Computed values

compound & symmetry & theory & result \\
\hline
monoclinic K$_{2}$HgNpS$_{4}$ & P2/m & r2SCAN+rVV10 shifted to the HSE06 gap & refractive index at long wavelengths 2.37; electronic permittivity 5.60; refractive index at 589 nm 2.53; birefringence at long wavelengths 0.268; birefringence at 589 nm 0.446; onset of direct absorption at 1 per μm 2.00 eV \\
trigonal Ba$_{3}$Sb$_{2}$ & P$\bar{3}$m1 & r2SCAN+rVV10 shifted to the HSE06 gap & refractive index at long wavelengths 2.96; electronic permittivity 8.75; refractive index at 589 nm 3.25; birefringence at long wavelengths 0.111; birefringence at 589 nm 0.102; onset of direct absorption at 1 per μm 1.14 eV \\
monoclinic KBe$_{2}$H$_{5}$ & C2 & r2SCAN shifted to the HSE06 gap & refractive index at long wavelengths 1.63; electronic permittivity 2.67; refractive index at 589 nm 1.66; birefringence at long wavelengths 0.031; birefringence at 589 nm 0.033; Abbe number 37 \\
monoclinic Ag$_{2}$Mo$_{3}$O$_{9}$(SeO$_{3}$) & P2$_{1}$/c & r2SCAN shifted to the HSE06 gap & refractive index at long wavelengths 2.26; electronic permittivity 5.10; refractive index at 589 nm 2.40; birefringence at long wavelengths 0.228; birefringence at 589 nm 0.344; Abbe number 8.9 \\
monoclinic (NH$_{4}$)$_{2}$HAsO$_{4}$ & P2$_{1}$/c & r2SCAN+rVV10 shifted to the HSE06 gap & refractive index at long wavelengths 1.56; electronic permittivity 2.44; refractive index at 589 nm 1.57; birefringence at long wavelengths 0.026; birefringence at 589 nm 0.027; Abbe number 62 \\
HgFeBr₄ & #112 & r2SCAN+U+rVV10 shifted to the HSE06 gap & refractive index at long wavelengths 2.01; electronic permittivity 4.05; refractive index at 589 nm 2.13; birefringence at long wavelengths 0.007; birefringence at 589 nm 0.008; onset of direct absorption at 1 per μm 2.87 eV \\
monoclinic C$_{10}$H$_{5}$Ag$_{2}$N$_{3}$O$_{4}$ & Cc & r2SCAN+rVV10 shifted to the HSE06 gap & refractive index at long wavelengths 1.93; electronic permittivity 3.73; refractive index at 589 nm 2.01; birefringence at long wavelengths 0.445; birefringence at 589 nm 0.521; Abbe number 14 \\
monoclinic KAg$_{2}$PSeS$_{3}$ & Cm & r2SCAN shifted to the HSE06 gap & refractive index at long wavelengths 2.35; electronic permittivity 5.52; refractive index at 589 nm 2.49; birefringence at long wavelengths 0.162; birefringence at 589 nm 0.191; onset of direct absorption at 1 per μm 3.15 eV \\
trigonal Cs$_{3}$K$_{2}$PuF$_{9}$ & P$\bar{3}$m1 & r2SCAN shifted to the HSE06 gap & refractive index at long wavelengths 1.45; electronic permittivity 2.09; refractive index at 589 nm 1.45; birefringence at long wavelengths 0.019; birefringence at 589 nm 0.021; Abbe number 84 \\
orthorhombic Ba$_{2}$SnS$_{4}$ & Pna2$_{1}$ & r2SCAN+rVV10 shifted to the HSE06 gap & refractive index at long wavelengths 2.21; electronic permittivity 4.88; refractive index at 589 nm 2.31; birefringence at long wavelengths 0.020; birefringence at 589 nm 0.020; Abbe number 16 \\
C9H7BrCuN3O2 & P-1 & r2SCAN+rVV10 shifted to the HSE06 gap & refractive index at long wavelengths 1.92; electronic permittivity 3.70; refractive index at 589 nm 2.05; birefringence at long wavelengths 0.512; birefringence at 589 nm 0.689; onset of direct absorption at 1 per μm 2.31 eV \\
BaPtP2O7 & Pnma & r2SCAN shifted to the HSE06 gap & refractive index at long wavelengths 1.79; electronic permittivity 3.21; refractive index at 589 nm 1.83; birefringence at long wavelengths 0.090; birefringence at 589 nm 0.122; onset of direct absorption at 1 per μm 4.56 eV \\